First-principles data

compound, space group, system, expt., theory, remark, calculated E_gap [eV]
trigonal Bi2MgO6, "P-31m, #162", -, "Bi2MgO6 (trirutile, P42/mnm): band gap 1.61 eV", HSE12, -, 2.18
tetragonal MgNaSb, "P4/nmm, #129", -2% axial strain in the [110] direction, -, DFT (PBEsol), -, 0.98
monoclinic SSe3SnZr, "Cm, #8", "(100) in-plane biaxial strain of +1.6%, no out-of-plane cell relaxation", -, HSE06+D3(BJ), doubtful, 0.29
orthorhombic H2PbSr3, "Cmcm, #63", -, -, hybrid DFT (HSE06), -, 0.50
cubic SnTe2, "Pa-3, #205", "(111) in-plane biaxial strain of +3%, no out-of-plane cell relaxation", -, DFT (PBEsol), -, 0.00
tetragonal As2La2MnSe2Zn, "P-4m2, #115", -, -, hybrid DFT (HSE06), not the ground state, 0.00
GeCu2O4, C2/c, -0.5% biaxial strain in the (110) plane, -, DFT (PBEsol), doubtful: it relaxed to a cell whose proportions differ from the given one's by over 8%, 0.00
trigonal BiO6Ru2, "P-31m, #162", +1% (0001) biaxial strain, -, DFT (r2SCAN), -, 0.00
rhombohedral AsB3In2Sb4, "R3m, #160", -, -, hybrid DFT (HSE06), -, 0.00
orthorhombic ordered Cd0.2Zn0.8S0.4Se0.6, "Imm2, #44", -, -, hybrid DFT (HSE06), -, 2.23
Pb5Se4Te, R3m, -, -, GW (G₀W₀@r2SCAN), -, 1.53
NbW2S8, P-3m1, -, -, PBEsol+DMFT, -, 0.00